First-principles data

Zr8C3N2 [C2/m], (110) surface, 11.1 Å film
functional: HISS
work function φ: 3.1 eV

TiPtNiZn [I-4m2], (100) facet, 7.6 Å thick
functional: r2SCAN
work function φ: 4.5 eV

Sn2HgBi2 [P-1], (001) surface, 11.5 Å film
functional: PBEsol
work function φ: 4.1 eV

Fe3Ni4Ga [I4/mmm], (100) facet, 8.8 Å thick
functional: r2SCAN
work function φ: 4.6 eV

MnNiF6 [R-3], (11-20) facet, 7.4 Å thick
functional: r2SCAN
work function φ: 8.3 eV

Y6P5As [C2/m], (010) facet, 6.0 Å thick
functional: HSEsol
work function φ: 3.9 eV

FeCo3Pt [P2_1/m], (010) facet, 7.2 Å thick
functional: EV93
work function φ: 4.1 eV

Ni3Sn4 [R-3m], (10-11) surface, 10.5 Å film
functional: HSE06
work function φ: 4.5 eV

LaIrSbO [P4/nmm], (100) facet, 8.4 Å thick
functional: r2SCAN
work function φ: 3.5 eV

Ni3Te2Se4 [C2/m], (110) facet, 10.8 Å thick
functional: HSE06
work function φ: 5.4 eV

LaNi2SnP [P4/nmm], (100) facet, 10.6 Å thick
functional: MS-B86bl
work function φ: 3.6 eV

Sc3PdNi2 [P4/mmm], (110) facet, 4.5 Å thick
functional: HSE06
work function φ: 3.2 eV

ordered In0.25Ga0.75, (100)-oriented film, ~8 Å thick ({110} of the parent tetragonal lattice), outermost Ga replaced by Sn
functional: r2SCAN
work function φ: 4.2 eV

PdHg [P213], (001) surface, 7.8 Å film
functional: HSE06
work function φ: 4.5 eV

CoTeI [Pmmn], nanosheet, 3-layer-thick film
functional: HSE06
work function φ: 5.1 eV

NbAuAl [I4mm], (100) facet, 8.9 Å thick
functional: MS0
work function φ: 3.9 eV

Pt3Zn2 [R-3m], (10-11) facet, 9.7 Å thick
functional: r2SCAN+SOC
work function φ: 4.9 eV

PtPdTe3S, Ni_Pt in a sheet, 1 out of 4
functional: r2SCAN
remark: doubtful
work function φ: 4.5 eV

Ni2AuSn4 [R-3m], (11-20) facet, 10.5 Å thick
functional: PBEsol
work function φ: 4.5 eV

Mg3Rh2NiIn3 [P-62m], (10-10) facet, 19.6 Å thick
functional: GAM
work function φ: 4.0 eV

RbCO2 [Pbam], (010) facet, 22.6 Å thick
functional: HSE06
remark: doubtful
work function φ: 4.0 eV

ZrIr2Zn [Fm-3m], (110) facet, 8.9 Å thick
functional: r2SCAN-L
work function φ: 4.3 eV

AuAsTe [C2/m], (100) surface, 11.5 Å film
functional: r2SCAN
work function φ: 4.5 eV

Ta2AgF12 [P-1], nanosheet, 2-layer-thick film
functional: r2SCAN+D3(BJ)
work function φ: 8.9 eV